Calculations on Mg5ZnO6 (space group P31m) (+2% biaxial strain in the (10-10) plane) with DFT-PBEsol yield a strain energy Es of 4.857 meV/atom and a mean in-plane normal stress in the tension-positive convention of 3.525 GPa.

With SevenNet-l3i5 (machine-learned potential), we obtain for AlInO3 (space group R3c) (+0.5% (0001) biaxial strain) a strain energy Es of 0.710 meV/atom and a mean in-plane normal stress in the tension-positive convention of 2.136 GPa.

With PET-OMat-S (machine-learned potential), we obtain for BiSrBa (space group Imm2) (-3.6% biaxial strain in (100), no Poisson relaxation) a strain energy Es of 23.58 meV/atom and a mean in-plane normal stress in the tension-positive convention of -2.633 GPa.

Calculations on TiO2 (titanium dioxide) (space group P6422) (-3% biaxial strain in (0001), no Poisson relaxation) with SevenNet-0 (machine-learned potential) yield a strain energy Es of 16.29 meV/atom and a mean in-plane normal stress in the tension-positive convention of -4.497 GPa.